DFT results

Q: What does DFT-HSE06 give for Al_Hf in ordered Hf0.5Zr0.5O2 [Pc, monoclinic] (net magnetization 2 μB (q = +1), 1 μB (q = 0)) (remark: the same atoms are lower as another defect; the host itself traps this carrier about as well)?
A: The (0/+) defect level above the top of the valence band is 0.52 eV and the (0/+) defect level below the bottom of the conduction band is 5.10 eV.

Q: What does LAK on r2SCAN geometries give for an O atom (bonded to 2 In and 1 Ga; 3.00 Å from the defect) at an O vacancy with one H 2.3 Å away (charge -1; as H on metal; the missing O was bonded to 4 In; the metals nearest to the vacant site are Ga at 1.6 Å, In at 2.2 Å, In at 2.3 Å, In at 2.6 Å and In at 3.7 Å) in amorphous In-Ga oxide (In:Ga = 3:1) (remark: such values missed their lab check; a learned potential made the glass; it may ionize in a larger cell; metals trap two of the electrons, and in HSE06 such forms are almost never as stable as charge +1)?
A: The ¹⁷O quadrupole coupling C_Q (eQV_zz/h) is 3.56 MHz.

Q: What does r2SCAN+rVV10 give for the reaction Ga(CH3)3(g) → Ga(CH3)2* + CH3* (dissociative adsorption; Ga(CH3)2 goes to the N atom and CH3 to the In atom) at two top atoms that face each other across a trough (bare In and bare N) on clean (10-10)-oriented InN surface (lateral cell area of 1.61 nm²)?
A: The ZPE correction to the activation barrier, relative to the adsorbed state is 0.00 eV, the ΔZPE of the transition state relative to the separated reactants is 0.01 eV, the change in zero-point energy on adsorption, before reaction is 0.01 eV and the ZPE contribution to the overall reaction energy, from the separated reactants to the product is 0.01 eV.

Q: What does r2SCAN+rVV10 give for β-Si3N4(10-10) (bare starting surface) after loss of 0.8 N/nm² and uptake of 3 Br per N lost (A = 1.32 nm² per surface cell) (remark: a rebuilt layer, which a real surface needn't reach)?
A: The VBM of the upper half of the slab vs. vacuum is -6.37 eV and the LUMO energy of the top half of the slab with respect to the vacuum level is -2.97 eV.

Task: estimate the RPBE result for interstitial C at the coincidence interface of B20 CoSi(001) with N-terminated TiN(111) (one solute atom per 1.15 nm², matched at 6:15 surface cells, rotated by 0°, TiN strained by 1.5% and -2.4%) (remark: the same calculation in r2SCAN missed its lab check; an idealized interface, with no sites tried inside the TiN; the host has moments that may be an artifact; the interface was relaxed in a higher electronic state).
Answer: Rice-Wang change in work of separation per solute atom, solute on the TiN fracture surface (negative if embrittling) 0.09 eV

Q: What does DFT-r2SCAN give for a nearest-neighbor v_O–Si_Y pair in cubic Y2O3 (net charge -3, at the Y lattice position having 6 O atoms 2.25 to 2.33 Å away) (remark: such values missed their lab check, which had only other elements)?
A: The ΔEB(Y 3d) w.r.t. perfect bulk (initial-state approx., 1 atom, 2.9 Å from defect center) is -0.58 eV, the Y 3d binding energy shift from the defect-free crystal in the initial-state approximation, for one atom 3.0 Å from the defect centre (lower value of 2 site types at this distance) is -0.81 eV, the initial-state chemical shift of the yttrium 3d binding energy, referenced to the perfect lattice, for the atom with the higher value of 2 distinct kinds lying 3.0 Å from the centre of the defect is -0.74 eV, the Y 3d binding energy shift from the defect-free crystal in the initial-state approximation, for one atom 3.5 Å from the defect centre (lower value of 2 site types at this distance) is -0.66 eV, the initial-state chemical shift of the yttrium 3d binding energy, referenced to the perfect lattice, for the atom with the higher value of 2 distinct kinds lying 3.5 Å from the centre of the defect is -0.58 eV and the ΔEB(Y 3d) w.r.t. perfect bulk (initial-state approx., 1 atom, 4.1 Å from defect center) is -1.07 eV.

Task: estimate the DFT-PBEsol result for the band of the skeletal bend at B bonded to two Cl and O (one mode per cell) at the reacting site after the step O-H* + BCl3 → O-BCl2* + HCl on alpha-cristobalite SiO2 (101) surface carrying 4.9 × 10¹⁴ single silanols/cm² (A_cell = 1.6 nm²) (remark: such values missed their lab check in r2SCAN+rVV10; the product may have lower forms; less sure, as it couples to atoms that were held).
Answer: wave number (harmonic) 482 1/cm

Q: What does TASK give for interstitial H near the interface of ZrO2/SiO2 on Si(001) (1.3 Å into the amorphous SiO2 from interface 1, the upper (001) face of Si against SiO2, bonded to 1 O at charge +1, bonded to 1 Si at charge -1) (remark: one site in one model; its rebonding leaves an atom further out short of a bond; not converged with the cell's size; its depth differs with its charge; the same calculation in HSE06 missed its lab check)?
A: The defect level (0/-1) above EV of silicon is 0.40 eV.